Simulation summary

With DFT-PBE, we obtain for Sm2SnS5 (Pbam) a volume of 21.9 Å^3/atom. Calculations on TlAgMn2Te4 (Imma) with r²SCAN+rVV10 yield a site magnetic moment (max.) of 4.34 Bohr magnetons, a saturation magnetisation μ_0M_s of 0.45 T, an abs((N_↑ − N_↓)/(N_↑ + N_↓)) at E_F of 79 % and an energy of the lowest non-ferromagnetic order relative to the ferromagnetic state of 36 meV per magnetic atom. With PBE0, we obtain for LuSbF6 (Cm) a formation energy from the elements of -3.18 eV atom⁻¹. Calculations on BaEuSi4 (I-4m2) with DFT-r2SCAN yield a modulus of rigidity (G) of 39.8 GPa and an elastic modulus (E) of 96.8 GPa. Calculations on SrMgMnN2 (P-3m1) with DFT-r2SCAN yield a crystallographic density D_x of 4.59 g/cm^3, a decomposition energy (negative if stable) of 60 meV atom⁻¹ and a cohesion energy of 4.02 eV atom⁻¹. With DFT-r2SCAN, we obtain for ZnAc2O2Br4 (P-4m2) a volume of 26.6 Å^3/atom. With DFT-r2SCAN, we obtain for Ti3B4 (Immm) a crystallographic density D_x of 4.58 g/cm^3, a decomposition energy (negative if stable) of -5 meV atom⁻¹, a cohesion energy of 6.54 eV atom⁻¹ and an electronic density of states at the Fermi level N(E_F) of 0.30 per eV per atom. Experiment gives it a density of 4.56 g/cm³ (orthorhombic, theoretical density). Calculations on ScMn2Fe4Ga4Ge2 (Immm) with DFT-r2SCAN yield a volume of 13.9 Å^3/atom.